Simulation summary

Formula & Symmetry & Functional & Result \\
\hline
Rh₃Ir₅ & P4/mmm & r2SCAN & elastic constant (C11) 649 GPa; elastic constant (C12) 151 GPa; elastic constant (C13) 230 GPa; elastic constant (C33) 552 GPa; elastic constant (C44) 242 GPa; elastic constant (C66) 168 GPa \\
HfTiPt2 & Amm2 & r2SCAN & elastic constant (C11) 307 GPa; elastic constant (C12) 172 GPa; elastic constant (C13) 157 GPa; elastic constant (C22) 206 GPa; elastic constant (C23) 126 GPa; elastic constant (C33) 317 GPa \\